formula	theory	remark	log10 of the high-pressure rate constant in s⁻¹ (200 °C)	log10 of the high-pressure rate constant in s⁻¹ (300 °C)	log10 of the high-pressure rate constant in s⁻¹ (400 °C)
gas-phase reaction GaH2(SiH3) → GaH + SiH4	transition-state theory on ωB97M(2)//PBE0-D3(BJ)	not checked against measurements	-5.4	-2.3	-0.1
gas-phase reaction SnH3(NCO) → SnH2 + HNCO	transition-state theory on CCSD(T)//PBE0-D3(BJ)	not checked against measurements	-10.8	-6.6	-3.6
gas-phase reaction ZnCl(NHMe) → ZnHCl + HN=CH2	transition-state theory on PBE0-D3(BJ)	not checked against measurements	-7.7	-4.1	-1.6
gas-phase reaction GeH3(NHMe) → GeH4 + HN=CH2	transition-state theory on CCSD(T)//PBE0-D3(BJ)	not checked against measurements	-26.0	-19.2	-14.4
gas-phase reaction AsH2(NHtBu) → AsH2(NH2) + Me2C=CH2	transition-state theory on PBE0-D3(BJ)	not checked against measurements	-16.2	-11.0	-7.3
the gas-phase reaction GaH2(NiPr2) → GaH + HNiPr2	transition-state theory on ωB97M-V//PBE0-D3(BJ)	not checked against measurements	-14.0	-9.2	-5.8
gas-phase reaction Nb(OMe)5 → NbH(OMe)4 + HCHO	transition-state theory on r2SCAN-D4//PBE0-D3(BJ)	not checked against measurements; the saddle lies below the separated products	-8.8	-4.9	-2.2
gas-phase reaction B(nPr)3 → BH(nPr)2 + propene	transition-state theory on ωB97M-V	not checked against measurements; the saddle lies below the separated products	-1.0	1.4	3.1
gas-phase reaction TeHMe → Te + CH4	transition-state theory on ωB97M(2)//PBE0-D3(BJ)	not checked against measurements; the products need a change of spin	-5.7	-2.3	0.0
gas-phase reaction SbH2(OEt) → SbH2(OH) + C2H4	transition-state theory on CCSD(T)//PBE0-D3(BJ)	not checked against measurements	-15.1	-10.0	-6.4
gas-phase reaction BiH2(OEt) → BiH3 + MeCHO	transition-state theory on CCSD(T)//PBE0-D3(BJ)	not checked against measurements	-9.7	-5.6	-2.7
the gas-phase reaction MoHBr3 → MoBr2 + HBr	transition-state theory on CCSD(T)//ωB97M-V	not checked against measurements; the program warned about an electronic state; the products need a change of spin	-15.5	-10.2	-6.6
the gas-phase reaction Ge(NHtBu)4 → Ge(NH2)(NHtBu)3 + Me2C=CH2	transition-state theory on ωB97M-V//PBE0-D3(BJ)	not checked against measurements	-16.8	-11.6	-8.0
the gas-phase reaction In(NEtMe)3 → InH(NEtMe)2 + MeN=CHMe	transition-state theory on CCSD(T)//PBE0-D3(BJ)	not checked against measurements	-2.7	0.0	2.0
gas-phase reaction In(NEtMe) → InH + MeN=CHMe	transition-state theory on PBE0-D3(BJ)	not checked against measurements; the saddle lies below the separated products	0.2	2.6	4.3
the gas-phase reaction Ti(NEt2)(OMe)3 → Ti(NHEt)(OMe)3 + C2H4	transition-state theory on ωB97M-V//PBE0-D3(BJ)	not checked against measurements	-17.9	-12.4	-8.6
gas-phase reaction Be(NEt2)2 → BeH(NEt2) + EtN=CHMe	transition-state theory on ωB97M(2)//PBE0-D3(BJ)	not checked against measurements; the saddle lies below the separated products	-5.4	-2.2	0.1
gas-phase reaction Zr(vinyl)4 → ZrH(vinyl)3 + C2H2	transition-state theory on ωB97M-V	not checked against measurements; the saddle lies below the separated products	-4.6	-1.5	0.7
gas-phase reaction TeH(OEt) → Te + EtOH	transition-state theory on ωB97M-V//PBE0-D3(BJ)	not checked against measurements; the products need a change of spin	-5.2	-2.0	0.3
the gas-phase reaction Si(NMe2)3(NiPr2) → SiH(NMe2)3 + iPrN=CMe2	transition-state theory on PBE0-D3(BJ)	not checked against measurements	-20.8	-14.9	-10.8
gas-phase reaction Hf(iBu)Cl3 → HfHCl3 + Me2C=CH2	transition-state theory on ωB97M(2)//PBE0-D3(BJ)	not checked against measurements; the saddle lies below the separated products	1.1	3.2	4.7
gas-phase reaction SnH3(NEtMe) → SnH2 + HNEtMe	transition-state theory on PBE0-D3(BJ)	not checked against measurements	-5.9	-2.5	-0.2
gas-phase reaction Ba(OEt)2 → Ba(OH)(OEt) + C2H4	transition-state theory on PBE0-D3(BJ)	not checked against measurements	-13.9	-9.1	-5.7
gas-phase reaction SnH3(iBu) → SnH2 + isobutane	transition-state theory on ωB97M-V//PBE0-D3(BJ)	not checked against measurements	-12.7	-8.2	-4.9